Calculated properties

Calculations on tin germanide (SnGe) (space group P3m1, #156) (+2.4% biaxial strain in the (0001) plane) with DFT-PBEsol yield a density of states N(E) averaged over approximately EF ± 0.2 eV of 0.106 states/eV per atom, an E_strain of 10.06 meV per atom and an average in-plane stress (σxx + σyy)/2 (tensile > 0) of 2.428 GPa.
With DFT-PBE, we obtain for TaSiC2 (space group P3m1, #156) (-3.6% uniaxial strain along [0001], other dimensions held) a density of states N(E) averaged over approximately EF ± 0.2 eV of 0.229 states/eV per atom.
Calculations on the V-Mn-Pb compound V3Mn3Pb2 (space group Pm, #6) (on the lattice of V3Mn3Sn2) with DFT-PBE (remark: doubtful) yield a density of states N(E) averaged over approximately EF ± 0.2 eV of 0.763 states/eV per atom, a spin polarization P close to the Fermi level of 12.77 % and a maximum local spin moment of 1.848 μ_B.
With DFT (LDA), we obtain for molybdenum phosphide (MoP2) (space group C2/m, #12) (+2% uniaxial strain along [010]) a density of states N(E) averaged over approximately EF ± 0.2 eV of 0.254 states/eV per atom, an E_strain of 5.047 meV per atom and a σ (uniaxial, tension positive) of 5.514 GPa.
Calculations on vanadium tin sulfide (VSnS4) (space group Cmmm, #65) with DFT-PBE yield a density of states N(E) averaged over approximately EF ± 0.2 eV of 0.366 states/eV per atom, a spin polarization P close to the Fermi level of 68.09 % and a maximum local spin moment of 1.106 μ_B.
With DFT-r2SCAN, we obtain for the Ca-Bi-Pb compound CaBi2Pb (space group P4/mmm, #123) (+0.5% uniaxial strain along [100]) a density of states N(E) averaged over approximately EF ± 0.2 eV of 0.522 states/eV per atom, an average Fermi velocity of 7.357 10⁵ m/s, an E_strain of 0.052 meV per atom and a σ (uniaxial, tension positive) of 0.108 GPa.
With DFT (LDA), we obtain for zinc tin selenide (ZnSnSe2) (space group Imma, #74) a density of states N(E) averaged over approximately EF ± 0.2 eV of 0.281 states/eV per atom.
With DFT-PBEsol, we obtain for Hf2GeSn (space group P3m1, #156) (on the lattice of Pb2GeSn) a density of states N(E) averaged over approximately EF ± 0.2 eV of 1.574 states/eV per atom and an average Fermi velocity of 2.331 10⁵ m/s.
With DFT-PBEsol, we obtain for AlB2-type HfB2 (+0.8% biaxial strain in the (0001) plane) a density of states N(E) averaged over approximately EF ± 0.2 eV of 0.103 states/eV per atom, an E_strain of 2.341 meV per atom and an average in-plane stress (σxx + σyy)/2 (tensile > 0) of 4.772 GPa.
With SCAN, we obtain for barium titanium tantalum oxide (Ba2TiTaO6) (space group P4/mmm, #123) a density of states N(E) averaged over approximately EF ± 0.2 eV of 0.226 states/eV per atom.
Calculations on SiGe (space group I-4m2, #119) with DFT-r2SCAN yield a density of states N(E) averaged over approximately EF ± 0.2 eV of 0.339 states/eV per atom.
With DFT-PBEsol, we obtain for titanium tantalum vanadium silicide (Ti2TaVSi4) (space group Pmmm, #47) a density of states N(E) averaged over approximately EF ± 0.2 eV of 0.540 states/eV per atom.